Calculated properties

[r²SCAN] rhombohedral RhPt₃Sb₈ (space group #148), neutral missing platinum atom, 24-atom cell: density of states within about 0.4 eV of the Fermi energy = 0.389 states/eV per atom
[DFT-LDA] rhombohedral CuSn₂SeS₃ (space group #166), neutral missing sulfur atom, 28-atom cell, from the pure elements: formation energy E_f = 1.75 eV
[GGA-PBEsol] monoclinic Zr₅Se₅O₃ (space group #8) (remark: doubtful: the cell and its end members may not have kept one structure): alloy formation enthalpy from the R3̄m parent compounds Zr₅O₈ and Zr₅Se₈ = 27.75 meV atom⁻¹
[r²SCAN] tetragonal K₂TiFeO₆ (space group #99), neutral missing iron atom, 40-atom cell: mean outward relaxation of the nearest neighbours around the defect = -0.403 Å, maximum atomic displacement in the host lattice = 1.861 Å